DFT results

We ran HSE06 on r2SCAN geometries on InAs (F-43m) with a substitutional silicon concentration of 1.1×10²¹ cm⁻³ (6.25% of the arsenic sublattice) (periodically repeated neutral impurity, at the pure host's r2SCAN+rVV10 lattice constants, SOC not included) (remark: not checked against measurements) and found that its Fermi level below the valence band edge (undoped host with as many holes in jellium) is 0.299 eV. When 2H-MoSe2 (space group P63/mmc) with Ta replacing 4.17% of the Mo atoms (6.7×10²⁰ cm⁻³) (bulk layered structure, periodically repeated neutral impurities, r2SCAN+rVV10 lattice of the pure host, spin-orbit coupling not included) is calculated with HSE06 on r2SCAN+rVV10 geometries (remark: not checked against measurements; the sampled k-points may miss some valleys), the Fermi level below the valence band edge (undoped host with as many holes in jellium) is 0.320 eV. When the F-43m GaAs host with cadmium incorporated at 3.12% of the gallium lattice positions (6.9×10²⁰ cm⁻³) (neutral dopants in a periodic supercell, undoped r2SCAN lattice parameters, without SOC) is calculated with HSE06 on r2SCAN geometries (remark: not checked against measurements), the Fermi level below the valence band edge (undoped host with as many holes in rigid bands) is 0.228 eV and the density of states at the Fermi level (undoped host with as many holes in rigid bands) is 4.7e+21 per eV per cm³. When GaN (space group P63mc) doped with 1.2×10²¹ cm⁻³ Be (2.78% of the Ga sublattice) (neutral dopants in a periodic supercell, undoped r2SCAN lattice parameters, without SOC) is calculated with HSE06 on r2SCAN geometries (remark: not checked against measurements), the Fermi level below the valence band edge (undoped host with as many holes in jellium) is 0.182 eV. When Si3Ge (P-4m2) with B on 6.25% of the Ge sites (7.5×10²⁰ cm⁻³) (ordered alloy, periodic array of neutral dopants, at the undoped r2SCAN lattice, no spin-orbit coupling) is calculated with HSE06 on r2SCAN geometries (remark: not checked against measurements), the Fermi level below the valence band edge is 0.287 eV and the Fermi level below the conduction band edge is 1.166 eV. We ran r²SCAN on Si (Fd-3m) with B on 1.85% of the Si sites (9.2×10²⁰ cm⁻³) (periodic array of neutral dopants, at the undoped r2SCAN lattice, no spin-orbit coupling) (remark: not checked against measurements) and found that its Fermi level below the valence band edge (undoped host with as many holes in jellium) is 0.286 eV. When 2H-MoTe2 (P63/mmc) with Ta on 12.5% of the Mo sites (1.6×10²¹ cm⁻³) (bulk layered crystal, periodic array of neutral dopants, at the undoped r2SCAN+rVV10 lattice, no spin-orbit coupling) is calculated with HSE06 on r2SCAN+rVV10 geometries (remark: not checked against measurements), the Fermi level below the valence band edge (undoped host with as many holes in rigid bands) is 0.238 eV and the density of states at the Fermi level (undoped host with as many holes in rigid bands) is 1.8e+22 per eV per cm³. We ran r2SCAN on r2SCAN+rVV10 geometries on niobium-doped 2H-MoS2 (P63/mmc) at a doping concentration of 2.3×10²¹ cm⁻³ (12.5% of Mo sites) (bulk layered structure, periodically repeated neutral impurities, r2SCAN+rVV10 lattice of the pure host, spin-orbit coupling not included) (remark: not checked against measurements) and found that its Fermi level below the valence band edge (undoped host with as many holes in jellium) is 0.700 eV.